{"compound": "CuBe₄AlO₆ (copper beryllium aluminum oxide)", "space_group": "P6₃/mmc", "method": "r2SCAN+U", "calculated smallest valence-to-conduction band separation at the same k-point [eV]": 3.37}
{"compound": "Y₄In₂Se₇ (yttrium indium selenide)", "space_group": "P2₁/m", "method": "r2SCAN+rVV10", "formation energy [eV atom⁻¹]": -1.71}
{"compound": "FeNbO₄ (iron niobium oxide)", "space_group": "I4₁md", "system": "(100)-oriented surface", "method": "DFT (r2SCAN)", "specific surface energy [J m-2]": 0.62}
{"compound": "CaCu2SiS4", "space_group": "I-42m", "method": "r2SCAN+rVV10", "modulus of elasticity in shear [GPa]": 16, "Young's modulus E [GPa]": 45}